Simulation summary

an unsupported 6-cation-layer (010) slab cleaved from ferroelectric o-ZrO2 (Pca21) (polar c axis, coverage of 4 H2O per 27 Å² on each face) was studied in HSE06 on r2SCAN+rVV10 geometries (remark: not checked against measurements), where its excess energy over the bulk monoclinic (P21/c) polymorph and free H2O molecules at 0 K equals -121.6 meV per cation.